Calculated properties

formula; space group; case; functional; remark; ionisation energy [eV]
CrAsTe; P2₁3, No. 198; (001) facet, 6.3 Å thick layer; HISS; doubtful: the k-points may have missed a band edge, or a crossing of bands; 5.53